Calculated properties

monoclinic SiSe2 (silicon diselenide) (P21/c); r2SCAN+rVV10; calculated E_gap: 2.52 eV; vs measured: SiSe2 (phase not stated): band gap = 2.4 eV
monoclinic As2BK3 (C2/c); HSE06; calculated E_gap: 2.11 eV
hexagonal SrClF (strontium chlorofluoride) (P-62m); HSE06; calculated E_gap: 7.30 eV
rhombohedral LuO6SbZn2 (R3); G0W0 with spin-orbit coupling; calculated E_gap: 4.59 eV